First-principles data

2D heterostructure ZrNBr/MoSe2 by r²SCAN+rVV10 → binding energy Eb 15.0 meV Å⁻², interlayer distance d 3.55 Å, interfacial dipole step ΔV -0.0717 eV
interface of Cd0.0625Zn0.9375Se with ZnSe, (001) orientation, at the in-plane lattice constant of GaAs by HSE06 + spin-orbit coupling → CBO (ZnSe relative to Cd0.0625Zn0.9375Se) 0.0704 eV, VBO (Cd0.0625Zn0.9375Se relative to ZnSe) 0.0176 eV, calculated energy gap of Cd0.0625Zn0.9375Se 2.23 eV, calculated energy gap of ZnSe 2.32 eV
hexagonal LaCu2(0001) deposited on cubic CeO2(111) by r²SCAN+rVV10 → smallest cross-interface atomic separation 2.24 Å, interface dipole barrier -1.71 eV
β-AlGaO3/β-Al0.5In0.25Ga1.25O3 on β-Ga2O3(001) by a dielectric-dependent hybrid + spin-orbit coupling (remark: this method failed a lab check: barrier for holes) → VBO (β-AlGaO3 relative to β-Al0.5In0.25Ga1.25O3) -0.165 eV
Aea2 Si2CN4(100) on P213 RuSi(110), fit 2 by r²SCAN+rVV10 → interface separation energy 1.85 J m-2, smallest cross-interface atomic separation 1.79 Å, interface dipole barrier -0.0727 eV
LiSbO2 in bilayer form by r²SCAN+rVV10 (remark: this method failed a lab check: normal stiffness) → normal traction–separation stiffness 48.0 GPa/nm
hexagonal MoTe2(0001) deposited on rhombohedral KLaO2(0001) by r²SCAN+rVV10 → interface separation energy 0.309 J m-2, smallest cross-interface atomic separation 3.70 Å, interface dipole barrier 2.59 eV
Fm-3m Pt(110) on Pm-3m TaIr3(110), fit 4 by r²SCAN+rVV10 → interface separation energy 5.44 J m-2, smallest cross-interface atomic separation 2.62 Å, work function of Pt minus that of TaIr3 1.44 eV
Fm-3m ScN(100) on P21/m Zn3Mo2O9(10-2) by r²SCAN+rVV10 → interface separation energy 1.09 J m-2, smallest cross-interface atomic separation 2.00 Å, interface dipole barrier -1.84 eV
orthorhombic LaYO3(100) deposited on matlockite-type NdOCl(001) by r²SCAN+rVV10 → interface separation energy 0.376 J m-2, smallest cross-interface atomic separation 2.95 Å, interface dipole barrier 0.0338 eV
Fm-3m LiF(100) on C2/m Gd3BiO3(100) by r²SCAN+rVV10 → interface separation energy 0.504 J m-2, smallest cross-interface atomic separation 1.86 Å, interface dipole barrier -1.44 eV
C2/m NbSb2(20-1) on I41/a CaMoO4(001) by r²SCAN+rVV10 with HSE06 band edges (remark: this method failed a lab check: a barrier's change between two metals on one substrate) → n-type SBH 0.695 eV, p-type SBH 4.12 eV